| compound | method | remark | result |
|---|---|---|---|
| Sc2O2S(0001)/LaYO3(110) stack | r2SCAN+rVV10 | - | work of separation (WoS) 0.949 J/m^2; shortest interfacial contact distance 1.97 Å; interfacial dipole shift 2.18 eV |
| P-4m2 CdZnTe2(112) [zincblende (110)] on R-3 BaSnF6(01-12) | r2SCAN+rVV10 | - | work of separation (WoS) 0.289 J/m^2; shortest interfacial contact distance 2.11 Å; interfacial dipole shift -0.178 eV |
| 2L-ScTe3 | r2SCAN+rVV10 | this method failed a lab check: work of separation | reversible work of separation per unit interface area 0.389 J/m^2 |
| Cu2O(110)/ZnSnSb2(100) stack | r2SCAN+rVV10 | - | work of separation (WoS) 0.858 J/m^2; shortest interfacial contact distance 2.39 Å; interfacial dipole shift 0.286 eV |
| Li2CeN2(0001)/MgCl2(0001) stack | r2SCAN+rVV10 | - | work of separation (WoS) 0.278 J/m^2; shortest interfacial contact distance 2.58 Å; interfacial dipole shift 0.312 eV |
| R-3m KBiS2(10-11) on P63/mmc MoTe2(0001), fit 2 | r2SCAN+rVV10 | - | work of separation (WoS) 0.240 J/m^2; shortest interfacial contact distance 3.38 Å; interfacial dipole shift -0.182 eV |
| CoF2(101)/Mg3Sb2(10-11) stack | r2SCAN+rVV10 | - | work of separation (WoS) 0.957 J/m^2; shortest interfacial contact distance 1.97 Å; interfacial dipole shift 0.808 eV |
| InI(010)/WSe2(0001) stack | r2SCAN+rVV10 | - | work of separation (WoS) 0.314 J/m^2; shortest interfacial contact distance 3.45 Å; interfacial dipole shift -0.117 eV |
| P-6m2 GaSe(0001) on I4/mmm BaO2(001) | r2SCAN+rVV10 | - | work of separation (WoS) 0.325 J/m^2; shortest interfacial contact distance 2.99 Å; interfacial dipole shift 0.246 eV |
| AcH2(110)/MgAl2C2(0001) stack | r2SCAN+rVV10 | this method failed a lab check: work of separation | work of separation (WoS) 0.962 J/m^2 |
| Cr(110) on top of anti-CdI2-type Nb2C(0001) | r2SCAN+rVV10 | - | interfacial cleavage energy 5.05 J/m^2; interfacial separation 2.39 Å |
| Na(110)/SrSn2As2(0001) stack | r2SCAN+rVV10 | - | work of separation (WoS) 0.494 J/m^2; shortest interfacial contact distance 3.15 Å; contact potential Vc -0.875 eV |